Computed values

With r2SCAN meta-GGA, we obtain for an O atom (bonded to 3 In; to 2 In and 1 Zn without the defect; 2.23 Å from the defect) at an O vacancy holding one H (charge +1; as H on metal; the missing O was bonded to 3 In; nearest metals In at 2.0 Å, In at 2.1 Å, In at 2.3 Å, Zn at 3.1 Å and In at 3.1 Å) in am-InGaZnO₄ (remark: not checked against measurements; a learned potential made the glass; without the cell's charged background, about 0.2 eV higher per unit of positive charge; with the core hole its sign may differ) an initial-state oxygen 1s core-electron binding energy minus its mean value in the film without defects of -0.68 eV and an initial-state ΔBE(O 1s) vs. the same atom without the defect of 0.26 eV.
With r2SCAN ΔSCF on r2SCAN+rVV10 geometries, we obtain for an N atom (bonded to 2 C and Hf; one of 2 alike) of intact adsorbed Hf(NEtMe)4 on dried amorphous SiO2, with strained, exposed Si and 1.4 free OH per nm² (coverage 0.69 per nm²) (remark: not checked against measurements; one small patch, and a learned potential made the glass; the surface is metastable, as it has a lower form; at best metastable, as a reacted form is lower) a N 1s CLS (reference: N bound to 2 C and 1 Hf in gas-phase TEMAHf) of 0.29 eV, an initial-state contribution to the N 1s core-level shift relative to N bonded to 2 C and Hf in gas-phase Hf(NEtMe)4 of 0.91 eV and a screening contribution to the N 1s binding energy shift with respect to N bound to 2 C and Hf in gaseous TEMAH of -0.62 eV.
Calculations on a surface Mo atom (bonded to 10 Mo, and to Hf of the adsorbate; level with the adsorbate-free surface's top heavy atom) beside the adsorbed product of the step HfCl4 → HfCl3* + Cl* on clean Mo(110) (0.89 nm⁻² coverage) with PBEsol ΔSCF on r2SCAN+rVV10 geometries (remark: its lab check passed, but had no case like this; the product may have lower forms) yield a Mo 3d5/2 binding energy (referenced to the Fermi level, calibrated to one measured line) of 227.50 eV and a Mo 3d5/2 core-level shift with respect to the substrate line of -0.39 eV.
Calculations on the gas-phase dissociation Rh(NMe2)2 → Rh(NMe2) + NMe2 with ωB97M-V//ωB97X-D3(BJ) (remark: not checked against measurements) yield a 0 K bond dissociation energy of 2.50 eV.
With ωB97M-V//r2SCAN+rVV10, we obtain for the reaction Al* + F* + HNMe2(g) → Al(NMe2)* + HF(g) at a top Al atom (originally bonded to 4 F and 2 O) on amorphous AlOF (a-AlOF) (1.39 nm² supercell with the surface rebuilt) (remark: not checked against measurements; one site of one small amorphous model) an energy of reaction for ligand uptake of 0.69 eV.
With transition-state theory on optB88-vdW//r2SCAN+rVV10, we obtain for the reaction ZrCl4 → ZrCl3* + Cl* at a full inhibitor layer of (dimethylamino)trimethylsilane (bound by SiMe3(NMe2) → SiC5H14N* + ½ H2; 2.0 per nm²), less one molecule per cell, on clean W(110) (1.48 nm² supercell, gas pressure 10 Pa) (remark: not checked against measurements; the product can fall back, so it assumes a further step that takes 1 s; with estimated vibrations) a log10 of the net rate per site in s⁻¹ at 150 °C, ignoring competing reactions of -4.3, a log10 of the net rate per site in s⁻¹ at 250 °C, ignoring competing reactions of -3.5 and a log10 of the net rate per site in s⁻¹ at 350 °C, ignoring competing reactions of -2.9.
Calculations on the gas-phase reaction Al(EtCp)I2 → Al(CH3)I2 + cyclo[C(CH2)CHCHCHCH] with r2SCAN-D4//PBE0-D3(BJ) (remark: not checked against measurements) yield a ΔH_rxn at 298 K of 156.3 kJ mol⁻¹.
Calculations on a 5-layer stack of MoS2 in AbA BcB CbC BcB CbC stacking (registry given bottom first, anions in caps) with HSE06 on r2SCAN+rVV10 geometries (remark: not checked against measurements) yield a conduction band minimum at K relative to the top vacuum level of -4.266 eV, a proportion of the conduction-band-edge state localised in layer 1 from the bottom of 100 %, a proportion of the conduction-band-edge state localised in layer 2 from the bottom of 0.00 %, a proportion of the conduction-band-edge state localised in layer 3 from the bottom of 0.00 %, a proportion of the conduction-band-edge state localised in layer 4 from the bottom of 0.00 % and a proportion of the conduction-band-edge state localised in layer 5 from the bottom of 0.00 %.
Calculations on an unsupported (211) nanosheet comprising 3 cationic layers of antipolar Pbca-ZrO₂ (Miller indices referred to a 10.1 × 5.3 × 5.1 Å cell, clean surface) with r2SCAN+rVV10 (remark: not checked against measurements; the k-mesh can miss a band edge) yield a VBM depth below the mean vacuum level of the two faces of 7.02 eV, a mean of the top- and bottom-surface EAs of 3.08 eV and a computed E_g (counting any surface states) of 3.94 eV.
With RPBE ΔSCF on r2SCAN+rVV10 geometries, we obtain for an N atom (bonded to N, and to Ru of the surface) of intact adsorbed N2O on Ru(0001), with a quarter layer of O in hcp hollows (2×2) (coverage 0.99 per nm²) (remark: not checked against measurements; at best metastable, as a reacted form is lower) a N 1s XPS chemical shift referenced to N bonded to N in gas-phase N₂O, with the work function of the surface without adsorbate added of -2.93 eV.
Calculations on the reaction Hf(NMe2)4 → C8H23HfN4* + H* (by C-H scission; Hf(NMe2)4 = tetrakis(dimethylamido)hafnium) at a full inhibitor layer of ethanol (bound by EtOH → C2H5O* + ½ H2; 5.4 per nm²) on clean Co(0001) (1.47 nm² supercell, gas pressure 10 Pa) with transition-state theory on r2SCAN+rVV10 (remark: not checked against measurements; an unconfirmed saddle; the inhibitors move aside, over an unknown barrier; with estimated vibrations) yield an Arrhenius parameter E_a for the rate constant from the adsorbed state at 250 °C of 1.72 eV, a log10 of the prefactor of the reaction from the adsorbed state in s⁻¹ at 250 °C of 9.9, a lg(k/s⁻¹) for the reaction starting from the adsorbed state, 250 °C of -6.7, a decadic logarithm of the reverse reaction rate constant, k in s⁻¹, at 250 °C of 9.5 and a log10 of the reactive sticking coefficient at 250 °C of -20.4.
Calculations on the band of the Si-Si stretch of Si bonded to three C and Si (mixed with the motion of the slab's own bonds; one mode per cell) at the reacting site after the step Si-H* + SiMe3Cl → Si-SiMe3* + HCl on dimerized Si(100) slab (2×1 reconstruction, one terminal H per dimer atom) (1.2 nm² per periodic cell) with DFT (PBEsol) (remark: the product may have lower forms) yield a mean length of the bonds involved in the stretch of 2.372 Å.
With PBE0-D3(BJ), we obtain for the gas-phase reaction HfH(OMe)3 → Hf(OMe)3 + H a Hf-H bond length to the leaving ligand in the reactant of 1.851 Å, a summed Wiberg-Mayer bond order to the departing ligand of 0.82, a reciprocal of the compliance constant of the bond that breaks of 164 N/m, an atoms-in-molecules (AIM) charge on the leaving ligand in the reactant of -0.58 e and an electronic dissociation energy to unrelaxed fragments of 343 kJ mol⁻¹.
With rev-vdW-DF2, we obtain for atomic H adsorbed on bare Ni(100) (coverage 1.04 per nm²) a shortest H(adsorbate)-Ni(surface) bond length of 1.84 Å.
With rev-vdW-DF2, we obtain for the reaction MoO(NH2)(OH)* → MoO2(NH2)* + H* on Mo/N-terminated β-Mo2N(001) (remark: this method missed its lab check) an activation energy (E_a) relative to the adsorbed reactant state of 0.95 eV.
With r2SCAN meta-GGA, we obtain for cleavage on the (111) plane of C (Fd-3m) (remark: this method missed its lab check; leaves out plastic flow and lattice trapping) a Griffith fracture toughness K_Ic of 3.01 MPa m^0.5.
With transition-state theory on optB88-vdW//r2SCAN+rVV10, we obtain for the reaction O-H* + Ru(C6H6)(chd) → O-Ru(chd)(C6H6·H)* (Ru(C6H6)(chd) = (benzene)(1,3-cyclohexadiene)ruthenium) on amorphous Al₂O₃ with 7.2 OH per 100 Å² of surface (1.11 nm² supercell, gas pressure 10 Pa) (remark: r2SCAN+rVV10 missed its lab check on sticking probabilities; a lower path may exist; includes a surface proton's move; one patch of a glass that a learned potential made; the product can fall back, so it assumes a further step that takes 1 s; the slab has a lower form; with estimated vibrations) a log10 of the net rate per site in s⁻¹ at 150 °C, ignoring competing reactions of -12.5, a log10 of the net rate per site in s⁻¹ at 250 °C, ignoring competing reactions of -12.7, a log10 of the net rate per site in s⁻¹ at 350 °C, ignoring competing reactions of -13.1 and a log10 of the net rate per site in s⁻¹ at 450 °C, ignoring competing reactions of -13.4.
With ωB97M-V//ωB97X-D3(BJ), we obtain for electron-impact ion-pair formation from gas-phase PHBr giving PH⁺ and Br⁻ (remark: not checked against measurements) a thermochemical threshold at 0 K of 9.46 eV.
Calculations on CH₃CHCH* dissociation to CH₃CCH* + H* at the (111) surface of rhodium with r2SCAN+rVV10//rev-vdW-DF2 (remark: the same calculation in rev-vdW-DF2 missed its lab check; the slab's lower magnetic state isn't used) yield an activation energy (E_a) relative to the adsorbed reactant state of 0.22 eV.
Calculations on tricarbonyl(1,3-cyclohexadiene)ruthenium adsorbed on amorphous HfO₂ with 6.7 OH per 100 Å² of surface (in-plane cell area 1.19 nm²) with rev-vdW-DF2//r2SCAN+rVV10 (remark: not checked against measurements; one patch of a glass that a learned potential made) yield an adsorption energy of the intact molecule, negative when bound of -0.84 eV.
With PBE0-D3(BJ)//ωB97X-D3(BJ), we obtain for the gas-phase ion-pair formation e⁻ + Zn(OH)(dmap) → Zn(OH)⁻ + dmap⁺ (rearranged) + e⁻ (dmap: 1-dimethylamino-2-propoxo) (remark: not checked against measurements) a thermochemical threshold at 0 K of 7.47 eV.
Calculations on Mo on Cu's site in Cu2O (Pn-3m) with r2SCAN meta-GGA (remark: the spin is unsure) yield an unpaired-electron count n_unp at a net charge of +1 of 2, an unpaired-electron count n_unp at a net charge of 0 of 1, an unpaired-electron count n_unp at a net charge of -1 of 0.0, a μ_Mo in the PAW sphere at defect charge state q = +1 of 1.34 μ_B and a μ_Mo in the PAW sphere at defect charge state q = 0 of 0.68 μ_B.
Calculations on N on O's site in amorphous Ga2O3 (at an O site originally bonded to Ga at 1.81 Å, Ga at 1.87 Å, Ga at 1.92 Å) with r2SCAN meta-GGA (remark: a learned potential made the glass; not checked against measurements, and a related check on crystals missed; a single hole may be bound too weakly; one site in one model) yield a (+/0) CTL below the CBM of 1.54 eV, a (0/-) CTL below the CBM of 1.41 eV, a (+/0) CTL above the VBM of 0.87 eV and a (0/-) CTL above the VBM of 1.00 eV.
With LAK on r2SCAN geometries, we obtain for an O atom (bonded to 1 In and 2 Ga; 2.85 Å from the defect) at an O vacancy holding one H (charge +1; as H on metal; the missing O was bonded to 1 In and 2 Ga; nearest metals Ga at 2.1 Å, Ga at 2.5 Å, In at 3.1 Å, Ga at 3.2 Å and Ga at 3.6 Å) in amorphous In-Ga mixed oxide with a molar In-to-Ga ratio of 2:1 (remark: such values missed their lab check; a learned potential made the glass) a ¹⁷O QCC (C_Q) of 5.24 MHz.